DFT results

We ran DFT (r2SCAN) on an O atom (bonded to 2 In, 1 Ga and 1 Zn; 3.72 Å from the defect) at an O vacancy with one H 5.5 Å away (charge +1; as H on metal; the missing O was bonded to 1 In and 2 Ga; the metals nearest to the vacant site are Ga at 1.8 Å, Ga at 2.1 Å, In at 2.3 Å, Ga at 2.8 Å and Ga at 3.3 Å) in a-In–Ga–Zn–O with cation ratio In:Ga:Zn = 2:3:1 (remark: not checked against measurements; a learned potential made the glass; without the cell's charged background, about 0.2 eV higher per unit of positive charge; with the core hole its sign may differ) and found that its O 1s XPS binding energy shift (initial-state approximation) referenced to the mean of all O sites in the defect-free film is 0.18 eV and its change in the atom's initial-state O 1s binding energy on introducing the defect is -0.10 eV. When an O atom (bonded to 2 In and 2 Zn; 3.14 Å from the defect) at an O vacancy (charge +2; the missing O was bonded to 1 In and 3 Zn; nearest metals Zn at 2.3 Å, In at 2.3 Å, Zn at 2.6 Å, Zn at 2.7 Å and Zn at 2.7 Å) in In-Zn-O in the amorphous phase (In:Zn at. ratio 1:3) is calculated with DFT (r2SCAN) (remark: not checked against measurements; a learned potential made the glass; without the cell's charged background, about 0.2 eV higher per unit of positive charge; with the core hole its sign may differ), the O 1s XPS binding energy shift (initial-state approximation) referenced to the mean of all O sites in the defect-free film is 0.02 eV and the change in the atom's initial-state O 1s binding energy on introducing the defect is 0.04 eV. When an O atom (bonded to 3 Ga; 3.97 Å from the defect) (the lower in shift of 2 such) at interstitial H (charge -1; as a hydroxyl; nearest metals Ga at 2.4 Å, Ga at 2.6 Å, Ga at 2.6 Å, Ga at 2.7 Å and Ga at 2.8 Å) in Ga2O3 in the amorphous state is calculated with DFT (r2SCAN) (remark: not checked against measurements; a learned potential made the glass; metals trap two of the electrons; includes a lasting rearrangement of the glass; without the cell's charged background, about 0.2 eV higher per unit of positive charge; with the core hole its sign may differ), the O 1s XPS binding energy shift (initial-state approximation) referenced to the mean of all O sites in the defect-free film is -0.42 eV and the change in the atom's initial-state O 1s binding energy on introducing the defect is 0.18 eV. We ran DFT (r2SCAN) on an O atom (bonded to 1 In and 2 Ga; 3.85 Å from the defect) at an O vacancy holding two H (charge 0; as two H on metals; the missing O was bonded to 4 In; nearest metals In at 2.2 Å, In at 2.2 Å, In at 2.3 Å, In at 2.4 Å and Ga at 3.7 Å) in In-Ga-O in the amorphous phase (In:Ga at. ratio 2:1) (remark: not checked against measurements; a learned potential made the glass; with the core hole its sign may differ) and found that its O 1s XPS binding energy shift (initial-state approximation) referenced to the mean of all O sites in the defect-free film is -0.19 eV and its change in the atom's initial-state O 1s binding energy on introducing the defect is 0.05 eV. We ran DFT (r2SCAN) on an O atom (bonded to 1 In, 1 Ga and 1 Zn; 3.70 Å from the defect) at an O vacancy holding one H (charge -1; as H on metal; the missing O was bonded to 3 In and 1 Zn; nearest metals Zn at 2.1 Å, In at 2.3 Å, In at 2.5 Å, In at 2.5 Å and In at 2.8 Å) in amorphous InGaZnO4 with a low mass density of 5.53 g cm⁻³ (remark: not checked against measurements; a learned potential made the glass; it may ionize in a larger cell; metals trap two of the electrons, and in HSE06 such forms are almost never as stable as charge +1; without the cell's charged background, about 0.2 eV higher per unit of positive charge; with the core hole its sign may differ) and found that its O 1s XPS binding energy shift (initial-state approximation) referenced to the mean of all O sites in the defect-free film is -0.07 eV and its change in the atom's initial-state O 1s binding energy on introducing the defect is -0.04 eV. We ran DFT (r2SCAN) on an O atom (bonded to 1 In and 3 Ga; to 3 Ga without the defect; 2.93 Å from the defect) at an O vacancy holding two H (charge 0; as two H on metals; the missing O was bonded to 3 Ga; nearest metals Ga at 1.9 Å, Ga at 1.9 Å, Ga at 2.1 Å, Ga at 3.1 Å and Ga at 3.6 Å) in In-Ga-O in the amorphous phase (In:Ga at. ratio 1:5) (remark: not checked against measurements; a learned potential made the glass; with the core hole its sign may differ) and found that its O 1s XPS binding energy shift (initial-state approximation) referenced to the mean of all O sites in the defect-free film is 0.22 eV and its change in the atom's initial-state O 1s binding energy on introducing the defect is 0.14 eV. When an O atom (bonded to 3 In and 1 Zn; 3.81 Å from the defect) at interstitial H (charge -1; as a hydroxyl; nearest metals In at 2.4 Å, In at 2.7 Å, In at 2.7 Å, In at 3.3 Å and In at 3.4 Å) in In-Zn-O in the amorphous phase (In:Zn at. ratio 2:1) is calculated with DFT (r2SCAN) (remark: not checked against measurements; a learned potential made the glass; it may ionize in a larger cell; metals trap two of the electrons, and in HSE06 such forms are almost never as stable as charge +1; without the cell's charged background, about 0.2 eV higher per unit of positive charge; with the core hole its sign may differ), the O 1s XPS binding energy shift (initial-state approximation) referenced to the mean of all O sites in the defect-free film is 0.32 eV and the change in the atom's initial-state O 1s binding energy on introducing the defect is -0.12 eV. We ran DFT (r2SCAN) on an O atom (bonded to 2 In and 1 Zn; 3.71 Å from the defect) at an O vacancy holding one H (charge -1; as H on metal; the missing O was bonded to 2 In and 2 Zn; nearest metals In at 1.4 Å, In at 2.3 Å, Zn at 2.4 Å, Zn at 3.1 Å and Zn at 3.1 Å) in amorphous In-Ga-Zn oxide (In:Ga:Zn = 2:1:3) (remark: not checked against measurements; a learned potential made the glass; it may ionize in a larger cell; metals trap two of the electrons, and in HSE06 such forms are almost never as stable as charge +1; without the cell's charged background, about 0.2 eV higher per unit of positive charge; with the core hole its sign may differ) and found that its O 1s XPS binding energy shift (initial-state approximation) referenced to the mean of all O sites in the defect-free film is -0.46 eV and its change in the atom's initial-state O 1s binding energy on introducing the defect is -0.18 eV.